* bare Mo(110), C atom (bonded to O and 2 C, and to Mo of the surface; C-O 1.46 Å, C-C 1.47 to 1.50 Å, C-surface Mo 2.16 Å) of intact adsorbed hexafluoroacetylacetone (enol), coverage 0.89 per nm²: r²SCAN ΔSCF on r²SCAN+rVV10 geometries (remark: not checked against measurements) core-level C 1s binding-energy shift (relative to C bonded to O and 2 C in gaseous Hhfac, 1.31, 1.36 and 1.52 Å from its heavy neighbours, after adding the adsorbate-free surface's work function) -3.65 eV, initial-state part of the C 1s shift (relative to C bonded to O and 2 C in gaseous Hhfac, 1.31, 1.36 and 1.52 Å from its heavy neighbours, after adding the adsorbate-free surface's work function) -0.82 eV, final-state (screening) part of the C 1s shift (relative to C bonded to O and 2 C in gaseous Hhfac, 1.31, 1.36 and 1.52 Å from its heavy neighbours, after adding the adsorbate-free surface's work function) -2.83 eV
* amorphous InGaZnO4, O atom (neighbours Ga at 1.88 Å (which has 3 O), Ga at 1.90 Å (4 O), Ga at 1.98 Å (5 O), In at 2.63 Å (6 O); 3.23 Å from the defect) at an O vacancy (charge +1; the missing O was bonded to 1 Ga and 3 Zn; nearest metals Ga at 1.6 Å, Zn at 2.0 Å, Zn at 2.7 Å, Zn at 2.8 Å and Ga at 3.6 Å): DFT (r2SCAN) (remark: not checked against measurements; a learned potential made the glass; this form is never the stable one in HSE06) ¹⁷O isotropic hyperfine coupling constant -22.2 MHz, smallest-magnitude ¹⁷O A-tensor principal component -10.2 MHz, intermediate-magnitude principal value of the ¹⁷O hyperfine tensor -10.5 MHz, ¹⁷O HFC tensor principal value of greatest magnitude -45.7 MHz
* bare W(110), reaction Mo(C6H6)2 → C12H11Mo* + H* (by C-H scission) at a full inhibitor layer of acetylacetone (enol) (bound by Hacac → C5H7O2* + ½ H2; 2.7 per nm²), 1.48 nm² cell: optB88-vdW//r²SCAN+rVV10 (remark: not checked against measurements; a structure isn't fully relaxed) reaction energy with the products still adsorbed, referenced to the separated reactants 2.09 eV
* C-site Si near the boundary between SiO₂ and polar-face 4H-SiC, 1.1 Å into the 4H-SiC from interface 1, the Si face, (0001), of 4H-SiC against SiO2, at a site bonded to 4 Si, Fermi level at the VBM of 4H-SiC, against Si and graphite: DFT (r2SCAN) (remark: one site in one model; not checked against measurements) E^f (q = +2) 4.09 eV, E^f (q = +1) 3.42 eV, E^f (q = 0) 3.34 eV
* CH₃OH adsorbed on Ru(101̄5) in the presence of 1.8 preadsorbed ethylbenzene molecules per nm², 1.69 nm² cell, PhEt: ethylbenzene: RPBE//rev-vdW-DF2 (remark: the same calculation in rev-vdW-DF2 missed its lab check on clean surfaces) adsorption energy E_ads (negative = bound) 0.11 eV
* hydroxyl-covered (0001) face of alpha-Al₂O₃ bearing 15.3 bridged OH groups per square nanometre, I atom (bonded to Zr; accepting 2 H bonds from O; one of 4 alike) of intact adsorbed ZrI4, coverage 0.73 × 10¹⁴ cm⁻²: HSE06 ΔSCF on r²SCAN+rVV10 geometries (remark: its lab check passed, but had no case like this) I 3d5/2 XPS binding energy referred to the vacuum level of the surface before adsorption and calibrated to a single measured peak 622.87 eV
* breakdown of Ti(NH₂)F₂ already adsorbed on N/Ti-terminated TiN(100) into TiF₂* and NH₂*: harmonic transition-state theory on optB88-vdW//rev-vdW-DF2 (remark: the same calculation in rev-vdW-DF2 missed its lab check on barriers) log10 k_fwd (s⁻¹) at 200 °C -0.4, log10 k_fwd (s⁻¹) at 300 °C 1.9, log10 k_fwd (s⁻¹) at 400 °C 3.6, common logarithm of the rate constant of the back reaction in s⁻¹ per site, at 300 °C and unit coverages 9.8
* the gas-phase dissociative electron attachment e⁻ + SiBr2 → SiBr + Br⁻: PBE0-D3(BJ)//ωB97X-D3(BJ) (remark: not checked against measurements) thermodynamic threshold energy at 0 K 0.43 eV
* beta-Si₃N₄, C–vacancy defect pair (C_Si–v_N), charge +3, Cs symmetry, local vibrational mode: the 2nd highest of 2: PBEsol at r²SCAN's lattice harmonic frequency 1240 cm-1
* bare Cu(111) substrate, ordered monolayer of the carboxylic acid C13H23F3O2 (R-COOH → RCOO* + ½ H2, R = 12,12,12-trifluorododecyl), 1-molecule cell, 3.04 molecules/nm²: rev-vdW-DF2 (remark: not checked against measurements) ΔE_rxn per molecule (vs uncoated surface + gas, negative if favourable) -1.52 eV, grafting energy per unit area from the vapour onto the ungrafted surface (negative = favourable) -4.6 eV/nm², work function of the unfunctionalized surface 5.06 eV
* gas-phase reaction Nb(N(CH3)2)5 → Nb(CH3NCH2)(N(CH3)2)3 + HN(CH3)2: optB88-vdW//PBE0-D3(BJ) (remark: not checked against measurements) reaction enthalpy ΔrH at T = 298 K 88.4 kJ mol⁻¹
* tetragonal perovskite BaTiO₃, Y on the Ti site (Y_Ti), best-case growth conditions for incorporation, μ_Y = -8.18 eV and μ_Ti = -8.88 eV with the elemental standard states as zero: r²SCAN with HSE06 band edges (remark: the perfect host is probably unstable at 0 K; not checked against measurements) formation energy at the VBM for charge state -1 1.90 eV, formation energy ΔEf with the Fermi level at the center of the bandgap 0.25 eV
* N on O's site in amorphous In-Ga-Zn oxide (In:Ga:Zn = 2:1:1), at an O site originally bonded to Ga at 1.83 Å, Ga at 1.88 Å, In at 2.12 Å, Fermi level at the conduction band minimum, against ½N2 and ½O2: DFT (r2SCAN) (remark: a learned potential made the glass; not checked against measurements, and a related check on crystals missed; a single hole may be bound too weakly; one site in one model) defect formation energy E^f[X^q] for q = 0 4.67 eV
* HF-mediated Si–O bond hydrolysis in Si(OSiH₃)(OH)₂–OSiH₃ (SiO₂ cluster model) in water, 3 additional explicit water molecules, 1 M etchant, associative mechanism: r²SCAN-D4/SMD//B3LYP-D4 (remark: this method missed its lab check; in ωB97M-V/SMD it lies below a neighboring minimum, so is no barrier from that side) Gibbs free energy of TS3 (Si-O bond cleavage) relative to the separated reactants at 25 °C 83.1 kJ mol⁻¹
* CHOH* → CH* + OH* on Si-terminated NbSi₂(101̄2): r²SCAN+rVV10//rev-vdW-DF2 (remark: not checked against measurements; the surface itself rearranges) ΔE of reaction with adsorbates at infinite separation -2.12 eV
* CH₃C(C)CH* → CH₃CC* + CH* on Al-terminated Al₃Ti(110): optB88-vdW//rev-vdW-DF2 (remark: not checked against measurements) ΔE of reaction with adsorbates at infinite separation 0.65 eV